crystal	symmetry	case	method	largest spin moment on one atom [μB]
NpCl3	P63/m	(0001) surface, 4.2 Å film	GGA-PBEsol	3.618